First-principles data

Within r2SCAN+rVV10, a surface Hf atom (bonded to 5 O and H, and to C of the adsorbate; 0.8 Å below the adsorbate-free surface's top heavy atom) beside intact adsorbed AlEt3 on pristine (001) facet of m-HfO$_{2}$ (coverage 0.95 per nm²) (remark: the surface is metastable, as it has a lower form; at best metastable, as a reacted form is lower) is found to have a minimum bond distance r$_{min}$(Hf–O) of 1.98 angstrom, a largest bonded Hf–O distance of 2.43 angstrom, a r(Hf-H) of 2.32 angstrom and a bond length between surface Hf and adsorbate C of 2.48 angstrom.

Ti substituting for Cu at the coincidence interface of Al-terminated θ-CuAl2(001) with Ti(0001) (one solute atom per 1.08 nm², matched at 3:15 surface cells, rotated by 15°, Ti strained by 0.1% and -3.6%) was studied in r2SCAN meta-GGA (remark: this method missed its lab check; an idealized interface, with no sites tried inside the Ti; the partner has distorted; the host has moments that may be an artifact; the interface was relaxed in a higher electronic state; may depend strongly on the coverage; the conductor would break within itself first; the fracture surfaces are metastable), where its ΔW$_{sep}$ per solute atom (Rice-Wang), solute on the CuAl$_{2}$ fracture surface, negative for embrittlement equals 0.92 eV and its change in interfacial work of separation ΔW$_{sep}$ per area, solute on the CuAl$_{2}$ side after fracture equals 0.14 J/m².

Within rev-vdW-DF2, an untwisted (0°) GaSe bilayer with AbbA BccB interlayer registry (at +2% biaxial strain, sites lettered from the bottom, anions in capitals) (remark: not checked against measurements) is found to have a potential step (top vacuum minus bottom vacuum) of -21.4 mV, a rigid-layer shear mode frequency of 14.0 cm⁻¹, an out-of-plane rigid-layer mode frequency of 25.2 cm⁻¹ and a change in average atomic-site electrostatic potential from the bottom layer to the top layer of -22.9 mV.

Within r2SCAN meta-GGA, an O atom (bonded to 4 In and 1 Zn at 2.10 to 2.53 Å) in amorphous mixed oxide of indium, gallium and zinc in the atomic proportions 2:1:3 (defect-free, quenched sample 7) (remark: such values missed their lab check; a learned potential made the glass) is found to have a ¹⁷O NMR quadrupolar coupling parameter C_Q of -0.80 MHz and a η (EFG) of 0.44.

Within HSE06 + one-dimensional multiphonon theory, Pt on Mg's site in MgO (space group Fm-3m) (net spin 2 μB at charge 0 and 1 μB at charge -1) (remark: from an extrapolated curve; such values missed their lab check badly, and real capture can be far faster) is found to have an electron trapping cross-section at room temperature, direct multiphonon mechanism, trap charge 0 before capture of 1.6e-14 cm², an electron trapping cross-section at 150 K, direct multiphonon mechanism, trap charge 0 before capture of 2.2e-14 cm², an electron trapping cross-section at 450 K, direct multiphonon mechanism, trap charge 0 before capture of 1.3e-14 cm², an electron trapping coefficient at room temperature via direct multiphonon emission, trap charge state 0 prior to capture of 3.1e-07 cm³/s and a thermal activation energy of σ$_{n}$ near 300 K, electron capture at q = 0 of -0.01 eV.

a shorted capacitor of wurtzite Al0.67Sc0.33N (0001) between Pt(111) electrodes (8 cation planes thick, ordered alloy with zigzag chains of the rarer cation, fcc Pt strained to fit the film, abrupt single-domain model, with Nb in place of the metal of the electrode's first plane at its top interface, polarized away from the top interface) was studied in LDA on r2SCAN+rVV10 geometries (remark: not checked against measurements; an electrode reconstructed), where its n-type barrier-height shift at the top interface compared with the unmodified one equals -0.93 eV.

the initial complex of WBr5 with TiCl4 on the gas-phase ligand-exchange pathway to WBr4Cl + TiBrCl3 (doublet) was studied in ωB97X-D3(BJ), where its entropy relative to the separated reactants at 298 K and 1 bar equals -157.5 J/(mol K), its Hirshfeld fragment charge (first reactant) equals 0.03 e and its net unpaired spin population on the atoms from the first reactant equals 1.00.

Zn-site Li complexed with O-site N in monoclinic InGaZnO$_{4}$ (space group P2/m) (with its cations ordered, on the O site with 2 Ga + 2 Zn neighbours at a mean 2.03 Å, net spin 1 μB at charge +1 and 0 μB at charge 0) was studied in HSE06 hybrid DFT (remark: one charge is never the lowest (negative U); such values missed their lab check), where its energy released on relaxing charge state +1 from the equilibrium geometry of charge state 0 to its own equals 1.33 eV, its Huang–Rhys factor in charge state +1, starting from the geometry of charge state 0 equals 37, its ħΩ (charge +1, +1/0 configuration coordinate) equals 32 meV, its energy released on relaxing charge state 0 from the equilibrium geometry of charge state +1 to its own equals 1.49 eV, its Huang–Rhys factor in charge state 0, starting from the geometry of charge state +1 equals 41 and its ħΩ (charge 0, +1/0 configuration coordinate) equals 33 meV.

Within HSE06+D3(BJ)//r2SCAN+rVV10, Ag/InAs(110) (single adatom, bare surface) (remark: the same calculation in r2SCAN+rVV10 missed its lab check on metal adatoms) is found to have a ΔE$_{ads}$ from the free atom (negative = exothermic) of -1.735 eV.

The reaction O-Sb(OEt)2* + H2S → O-Sb(OEt)(SH)* + EtOH (co-reactant's ligand exchange; following O-H* + Sb(OEt)3 → O-Sb(OEt)2* + EtOH; the grafted Sb is bonded to one O of the surface) on SiO$_{2}$(101) surface (α-cristobalite) bearing 4.9 OH/nm² as single silanols (1.63 nm² cell) was studied in transition-state theory on HSE06-D3(BJ)//r2SCAN+rVV10 (remark: r2SCAN+rVV10 missed its lab check on barriers), where its lg(k/s⁻¹), adsorbed state → TS, at 300 °C equals 7.7 and its lg(k/s⁻¹), adsorbed state → TS, at 400 °C equals 8.2.

A free-standing 0.83 nm thick (110) film of cubic OsSi (space group Pm-3m) (4 atomic layers, 300 K, current along [1-10]) was studied in RPBE on rescaled r2SCAN geometries (remark: not checked against measurements), where its ballistic conductance per unit width for a Fermi level shift of -0.2 eV equals 6.78 G₀/nm, its ballistic conductance per unit width for a Fermi level shift of -0.1 eV equals 6.74 G₀/nm, its ballistic conductance per unit width for a Fermi level shift of +0.1 eV equals 5.84 G₀/nm and its ballistic conductance per unit width for a Fermi level shift of +0.2 eV equals 5.15 G₀/nm.

Within ωB97X-D3(BJ), gaseous TaCl4(hfac)⁺ (doublet, cation of: tetrachloro(hexafluoroacetylacetonato)tantalum) is found to have a shortest center-to-ligand Ta-Cl distance of 2.218 angstrom, a maximum Ta–Cl distance (central atom to ligand) of 2.288 angstrom, a distance from the tantalum centre to a ligand oxygen atom of 2.275 angstrom, a smallest Cl–Ta–Cl bond angle of 99 °, a largest Cl–Ta–Cl bond angle of 152 ° and a θ$_{min}$(Cl–Ta–O) of 79 °.

Within DD-PBE0 on HSE06 geometries, O-site F complexed with O-site F in m-ZrO$_{2}$ (charge +1, spin 1/2, on the O site with 3 Zr at a mean 2.09 Å and the O site with 3 Zr at a mean 2.09 Å, about C1 symmetry, nucleus: O with 4 Zr at 2.16 to 2.26 Å, 3.91 Å from the atom with the most spin) is found to have an isotropic ¹⁷O HFCC of -0.85 MHz, a uniaxial hyperfine constant b of the oxygen-17 nucleus (A∥ = a + 2b) of -2.67 MHz, a ¹⁷O NQCC of -0.56 MHz and a ∫(ρ↑ − ρ↓) dV over the atom's Voronoi cell of 0.028 electrons.

An O atom (bonded to 3 Ga; 1.82 Å from the defect) at an O vacancy holding one H (charge +1; as H on metal; the missing O was bonded to 3 Ga; nearest metals Ga at 1.8 Å, Ga at 2.0 Å, Ga at 2.1 Å, Ga at 3.1 Å and Ga at 3.6 Å) in amorphous In-Ga mixed oxide with a molar In-to-Ga ratio of 1:5 was studied in HSE06 on r2SCAN geometries (remark: such values missed their lab check; a learned potential made the glass), where its ¹⁷O NMR quadrupolar coupling parameter C_Q equals 5.92 MHz.

Within B3LYP-D4/C-PCM, the third intermediate in the aqueous cleavage of the Si-O bond of SiF3-OHf(OH)3 (a cluster model of a silicate of Hf) by F⁻ (3 further explicit waters, etchant at 1 mol/L, associative path; at this point: adduct) is found to have a distance between the central Si and the leaving O of 1.848 angstrom.

Within HSE06 hybrid DFT, an As dangling bond backed by one As atom, one Ga atom and one In atom near the Al$_{2}$O$_{3}$ interface with the As-terminated (001) face of In$_{0.5}$Ga$_{0.5}$As (1.4 Å into the In0.5Ga0.5As from interface 2, the lower As-terminated (001) face of In0.5Ga0.5As against Al2O3, total charge 0, reaction: As-H + H2O → As-OH + H2) (remark: one path at one site in one model; an end point may not be fully relaxed; may include a change elsewhere in the stack; the path dips below its start; not checked against measurements) is found to have a reaction energy, ΔE of 1.30 eV.

The band of the bend of OH bonded to two Al (mixed with the bend of OH bonded to two Al and Ti; the 3rd highest in wavenumber of 3 such; 2 modes per cell) at the reacting site after the step O-SiMe3* + TiCl4 → O-TiCl3* + SiMe3Cl (earlier: SiMe3(NMe2) binds at O-H and loses NMe2 as HNMe2) on hydroxyl-terminated α-Al$_{2}$O$_{3}$(0001) (15.3 μ-OH/nm²) (1.4 nm² cell) was studied in GGA-PBEsol (remark: such values missed their lab check in r2SCAN+rVV10; the product may have lower forms; less sure, as it couples to atoms that were held), where its intensity-weighted average harmonic wavenumber equals 787 cm⁻¹.

Within TASK, an O vacancy near the interface of Al2O3 on Ge(001) (6.0 Å into the amorphous Al2O3 from interface 1, the upper (001) face of Ge against Al2O3, at a site bonded to 3 Al) (remark: one site in one model; includes a wider rearrangement of the stack; not converged with the cell's size; a lower structure may be missing; the same calculation in HSE06 missed its lab check) is found to have a spacing of the (q/q−1) and (q+1/q) charge transition levels, U_eff = ε(q/q−1) − ε(q+1/q), at q = +1 of -2.37 eV.

the reaction Ti(CH3CH(CH3)O)2* → Ti(CH3CH(CH3)O)* + CH3CH(CH3)O* on Si/Ti-terminated Ti5Si3(0001) was studied in harmonic transition-state theory on RPBE//rev-vdW-DF2 (remark: the program warned about an electronic state; the saddle has no imaginary mode on a rigid slab), where its lg(k$_{fwd}$/s⁻¹) at 200 °C equals 4.3, its lg(k$_{fwd}$/s⁻¹) at 300 °C equals 5.7, its lg(k$_{fwd}$/s⁻¹) at 400 °C equals 6.7 and its log10 of the reverse rate constant in s⁻¹ at 300 °C, per site at unit coverages equals 4.4.

Within r2SCAN meta-GGA, vacancy-assisted Mg migration in tetragonal Ru$_{2}$Al$_{3}$ (space group I4/mmm) (on Ru's site, paired with a vacancy of Ru) is found to have a μ(Mg) at the transition state of 0 μB, a relaxation volume ΔV$_{rel}$ at the transition state of 11.5 Å³, a shortest Mg–Al separation in the transition-state geometry of 2.67 angstrom and a shortest Mg–Ru separation in the transition-state geometry of 2.95 angstrom.

Within r2SCAN meta-GGA, an O atom (bonded to 4 In; 3.76 Å from the defect) at interstitial H (charge +1; as a hydroxyl; nearest metals Zn at 2.5 Å, In at 2.6 Å, In at 2.7 Å, In at 2.9 Å and In at 3.1 Å) in amorphous In-Zn mixed oxide with a molar In-to-Zn ratio of 5:1 (remark: such values missed their lab check; a learned potential made the glass) is found to have a ¹⁷O NMR quadrupolar coupling parameter C_Q of -2.18 MHz and a η (EFG) of 0.86.

Al$_{2}$SiO$_{5}$/GaN(0001) interface with a nearby oxygen vacancy (0.8 Å into the amorphous Al2SiO5 from interface 1, the Ga face, (0001), of GaN against Al2SiO5, total charge 0, reaction: the O vacancy + H2 → 2 H on its cations) was studied in r2SCAN+rVV10 + transition-state theory with a kT/h prefactor (remark: one path at one site in one model; not checked against measurements), where its log10 of the ZPE-corrected reverse rate constant in s⁻¹ at 125 °C equals -1.0 and its log10 of the ZPE-corrected reverse rate constant in s⁻¹ at 400 °C equals 4.9.

the Bi cluster of 6 atoms on β-Si$_{3}$N$_{4}$(10-10) carrying 4.5 NH$_{2}$/nm² and 4.5 NH/nm² (lowest flat-lying form) was studied in r2SCAN+rVV10, where its r$_{min}$(Bi-Bi) within the cluster equals 2.89 angstrom, its closest contact with a surface N atom equals 2.59 angstrom, its Bader net charge on the supported cluster (positive = electron-deficient) equals -0.01 e, its total Hirshfeld spin moment of the cluster equals 0.0 μB and its cluster/support interaction energy with the isolated cluster kept at its adsorbed geometry (positive for attraction) equals 1.82 eV.

Within ωB97M-V//r2SCAN+rVV10, the etch step *Zn + *SH + HCl(g) → *Zn-Cl + H2S(g) (HCl turning SH into H2S; once the site has reacted with 1 HCl) on zinc blende ZnS(110), unpassivated (1.22 nm² cell) (remark: not checked against measurements; the product is barely a minimum) is found to have an energy of the adsorbed product state with respect to the separated reactants of 0.22 eV.